Computed values

Formula	Symmetry	Case	Functional	min. optical phonon freq. at Γ (imag. as negative) [cm-1]
germanium diselenide	No. 186	lattice parameters set to SnSe2 values	r2SCAN+rVV10	11.23